| compound | theory | remark | Ec − EF at the interface [eV] | EF − Ev at the interface [eV] |
|---|---|---|---|---|
| 1L SnSe2/ZrN(100) interface | r2SCAN+rVV10 with HSE06 band edges | the sheet didn't stay whole; this method failed a lab check: a barrier's change between two contacts, against spectra | -0.0298 | 1.46 |